Simulation summary

When the (11-1) surface of Ge2 O6 Tc1 [Pnnm] is calculated with r²SCAN, the surface energy is 1.5 J/m2.
When the (11-22) surface of Fe2 Ge3 H3 K1 O11 [P63/m] is calculated with r2SCAN+U, the surface energy is 1.0 J/m2.
We ran r²SCAN on the (101) surface of Ba1 Sb2 Te4 [Pnma] and found that its surface energy is 0.2 J/m2.
When the (110) surface of P1 Ru2 [Fm-3m] is calculated with r²SCAN, the surface energy is 1.8 J/m2.
We ran r²SCAN on the (321) surface of Al3 Ni8 Ti5 [Pm-3m] (non-spin-polarized) and found that its surface energy is 2.1 J/m2.
When the (112) surface of Ba1 Bi2 Cd1 In1 [I-4m2] is calculated with r2SCAN+rVV10, the surface energy is 0.3 J/m2.
When the (111) surface of Fe2 Ta1 [Fd-3m] is calculated with r²SCAN, the surface energy is 2.9 J/m2.
When the (110) surface of O6 Rh2 Ru1 [P42/mnm] is calculated with r²SCAN, the surface energy is 1.4 J/m2.
When the (102) surface of Na1 P1 Ra1 [Pnma] is calculated with r²SCAN, the surface energy is 0.5 J/m2.
When the (010) surface of Cu1 Ni1 Si2 V2 [Pmn21] is calculated with r²SCAN, the surface energy is 2.4 J/m2.
When the (10-12) surface of N1 V1 [P63/mmc] is calculated with r²SCAN, the surface energy is 2.6 J/m2.
We ran GGA-PBEsol on the (0001) surface of D88 Mn5Ge3 and found that its surface energy is 1.7 J/m2.